Simulation summary

Formula; Symmetry; Functional; Formation energy [eV per atom]
Cs2TeICl5; #107; PET-MAD-S 1.6 (machine-learned potential); -1.47
Al3GaS6 (aluminum gallium sulfide); #1; WC; -0.97